First-principles data

Dy₂ZnS₄ (Pnma) was studied in the Bethe-Salpeter equation (on r2SCAN's bands), where its BSE binding energy of the lowest singlet exciton equals 0.174 eV and its E(first non-dark singlet) − E(S1) equals 0.000 meV. Within r2SCAN+rVV10, hexagonal ZnIn2S4 (P-3m1) is found to have a formation enthalpy of -0.76 eV per atom. NaLiHfO₃ (C2/c) was studied in DFT (r2SCAN), where its r2SCAN electronic dielectric constant equals 3.51. Within hybrid DFT (HSE06), PbMg₂O₄ (Fd3̄m) is found to have a theoretical minimum direct band gap of 2.12 eV. LiZrS2 (R-3m) was studied in r2SCAN+rVV10, where its shear modulus μ equals 45 GPa and its Young's modulus of elasticity equals 111 GPa. Rh₃Cu₂Sb (P6̄2m) was studied in DFT (r2SCAN), where its theoretical density equals 10.96 g/cm³, its decomposition energy (negative if stable) equals 106 meV per atom, its cohesion energy equals 4.55 eV per atom and its DOS at EF equals 0.55 per eV per atom. Within DFT (r2SCAN), TiV₂O₇ (Pa3̄) is found to have an atomic volume of 15.7 Å³/atom. Within Boltzmann equation in r2SCAN+U, SrFe(PO₄)F₂ (P2₁/c) is found to have a relative contribution of phonon coherences to the lattice thermal conductivity at 300 K (BTE, r2SCAN+U) of 37.07 % and a mean relative phonon linewidth at 300 K (r2SCAN+U) of 3.6 %. CuGeON (Pmc2₁) was studied in r2SCAN+rVV10, where its shear modulus μ equals 48 GPa and its Young's modulus of elasticity equals 119 GPa. Within DFT (r2SCAN), a Na₂Pd₆P(311) slab (Fm3̄m) is found to have a work function Φ of 4.00 eV. Within r2SCAN+U, MnVO₄ (Cmcm) (temperature: 300) is found to have a Γ_4ph/Γ_total of heat-carrying phonons at 300 K (r2SCAN+U, BTE) of 4.7 %, a MFP above which phonons contribute half of κL at 300 K from the Boltzmann transport equation with r²SCAN+U of 19.3 nm and a r2SCAN+U isotope effect P = κ_pure/κ_nat − 1 on the lattice thermal conductivity at 300 K of 0.11 %. Within DFT (r2SCAN), MgTi₂N₃ (Immm) is found to have an avg. imaginary dielectric constant from band-to-band transitions (800–2500 nm) of 4.0, a spectrally averaged (700–1350 nm) volume-normalised absorption of a small nanosphere in water of 18.8 μm² per μm³ and a spectrally averaged (400–700 nm) volume-normalised absorption of a small nanosphere in water of 10.3 μm² per μm³. Within DFT (r2SCAN), Zn₄O₃Se (I4̄2m) is found to have a formation enthalpy of -1.32 eV per atom. K₁₄In₄O₁₃ (P2₁/c) was studied in hybrid DFT (HSE06), where its theoretical minimum direct band gap equals 3.35 eV. Within DFT (r2SCAN), La₂Al₇ (C2/m) is found to have a formation enthalpy of -0.38 eV per atom. Within DFT (PBEsol), AcPd₂Ge₂ (I4/mmm) is found to have a theoretical density of 9.76 g/cm³ and a DOS at EF of 0.55 per eV per atom.